Calculated properties

| Compound | Space group | Case | Functional | Remark | Result |
|---|---|---|---|---|---|
| Mg2ZnGa9 | P4/mmm | Cd substituting for Ga (site 3 of 4), 1 in 18 | DFT (PBEsol) | - | substitution energy 0.20 eV |
| Pd$_2$Au$_2$Ag$_3$ | C2/m, monoclinic | (001) slab, 12.5 Å slab | MS-B86bl | - | average DOS within approximately ±0.2 eV of the Fermi level 0.292 states/eV per atom |
| A15 Nb3Ge | Pm-3n | - | WC | - | average DOS within approximately ±0.4 eV of the Fermi level 1.124 states/eV per atom |
| Sc$_6$RuTeSe | P$\bar{6}$, hexagonal | - | r²SCAN+rVV10 | - | average DOS within approximately ±0.4 eV of the Fermi level 0.901 states/eV per atom |
| L10 VIr | - | point defect Pd$_{V}$, 1-in-16 replacement | r2SCAN meta-GGA | - | spin polarization near the Fermi level 0.45 %; net spin magnetic moment per cell 3.381 μ_B; maximum site-projected spin moment 1.082 μ_B |
| BaP3 | P21/c | - | r2SCAN meta-GGA | - | calculated largest energy gap near the Fermi level 1.657 eV; calculated highest occupied to lowest unoccupied eigenvalue gap 1.657 eV |
| HfZr3S7Se | P3m1 | - | r²SCAN+D3(BJ) | - | unit cell dimension a 3.670 angstrom; lattice parameter c 23.55 angstrom |
| InGa$_4$Sb$_5$ | Imm2, orthorhombic | (100) slab, 8.8 Å slab | DFT (PBEsol) | - | conduction band minimum below the vacuum level 4.01 eV |
| Ga2Al3As2Sb3 | R3m | (11-20) surface, 4.2 Å film | PET-OMAD-S+D3(BJ) (machine-learned potential) | - | surface formation energy 0.75 J/m² |
| monazite-type CaSeO$_4$ | - | neutral point defect Li$_{i}$, calculated in a cell of 24 atoms | HSE06 hybrid DFT | - | calculated highest occupied to lowest unoccupied eigenvalue gap 2.410 eV; net spin magnetic moment per cell 1 μ_B; maximum site-projected spin moment 0.316 μ_B |
| Sc$_5$AlN$_6$ | Cmmm, orthorhombic | neutral point defect H$_{i}$, calculated in a cell of 24 atoms | HSE06 hybrid DFT | - | calculated largest energy gap near the Fermi level 1.148 eV; calculated highest occupied to lowest unoccupied eigenvalue gap 0.000 eV |
| In4AlSb5 | I-4m2 | (100) surface, 6.9 Å film | DFT (PBEsol) | - | ionization energy 4.64 eV |
| Sc$_8$PdCu$_2$ | C2/m, monoclinic | neutral point defect V$_{Cu}$, calculated in a cell of 33 atoms | DFT (PBEsol) | - | average DOS within approximately ±0.4 eV of the Fermi level 1.075 states/eV per atom |
| SnPtSSe$_3$ | Cm, monoclinic | two-dimensional structure, number of layers: 2 | r²SCAN+D3(BJ) | doubtful | conduction band minimum below the vacuum level 5.09 eV |
| Fe5Ga | Cmmm | (100) surface, 3.9 Å film | HSE12 | - | magnetization M 2.53 μB/atom |
| PdPtNi$_2$SiGe | P2$_1$/m, monoclinic | - | DFT (PBEsol) | - | ΔE$_f$ -0.60 eV/atom |
| SrIrIn$_2$Ga$_2$ | Pmma, orthorhombic | neutral point defect V$_{Ir}$, 24-site supercell, all Δμ = 0 relative to the elemental phases | SOGGA | doubtful: it includes the strain energy of another functional's geometry | energy of formation 1.87 eV |
| Pd2In3 | P-3m1 | Ti substituting for In (11-fold site), 16.7% Ti | DFT (PBEsol) | - | average DOS within approximately ±0.4 eV of the Fermi level 0.438 states/eV per atom |
| hexagonal Ti$_5$Si$_3$ | - | point defect Y$_{Ti}$ (8-fold site), 1-in-20 replacement | DFT (PBEsol) | - | substitution energy 2.35 eV |
| CaFeC | P4/nmm, tetragonal | (101) slab, 12.6 Å slab | HSE06 hybrid DFT | - | work function Φ 3.83 eV |
| CoAs$_2$O$_6$ | P$\bar{3}$1m, trigonal | (10$\bar{1}$1) slab, 9.1 Å slab | EV93 | not the ground state | ionization energy 5.94 eV |
| In$_2$GaAlSb$_4$ | P$\bar{4}$m2, tetragonal | point defect Tl$_{In}$ (site 2 of 3), 1-in-8 replacement | r2SCAN meta-GGA | - | unit cell dimension a 4.496 angstrom; lattice parameter c 25.48 angstrom; average of the 4 shortest interatomic distances from the doping site 2.855 angstrom; atomic volume change ΔΩ/Ω$_0$ 0.353 % |
| Ca$_4$Zn$_3$Cu$_3$Al$_2$ | Pm, monoclinic | - | HSE06 hybrid DFT | - | average DOS within approximately ±0.4 eV of the Fermi level 0.379 states/eV per atom |
| MnRh$_5$In$_4$ | P4/mmm, tetragonal | (101) slab, 6.2 Å slab | HSE06 hybrid DFT | doubtful: it includes the strain energy of another functional's geometry | surface formation energy 2.02 J/m² |